r²SCAN+D4 gives C5H10N2Te2 (C2/c) (at 4 GPa) (remark: doubtful: the cell isn't fully relaxed) a cell volume per atom of 9 A^3/atom.
PET-MAD-S 1.6 (machine-learned potential) gives LiAuSe (Cmcm) a cell volume per atom of 25 A^3/atom.
EAM (force field) predicts that FeNiAl2 (P4/mmm) has a cell volume per atom of 13 A^3/atom.
PET-OMat-S+D3(BJ) (machine-learned potential) gives AlInSe3 (R3m) a cell volume per atom of 25 A^3/atom.